First-principles data

crystal	symmetry	case	theory	result
tetragonal intermetallic MoRhCu2	#123	in the TiRhCu2 lattice	r²SCAN	density of states within about 0.2 eV of the Fermi level 1.125 states/eV per atom; mean Fermi velocity 3.057 10⁵ m/s; Drude plasma energy (mean over directions) 5.588 eV; Drude plasma energy (in the basal plane) 6.135 eV; Drude plasma energy (along c) 4.291 eV; resistivity times mean free path, ρλ (mean over directions) 6.413 10⁻¹⁶ Ω m²
tetragonal potassium cadmium tin sulfide (K2CdSnS4)	#82	at 1 GPa	PET-OMat-S+D3(BJ) (machine-learned potential)	volume 26.9 Å³ per atom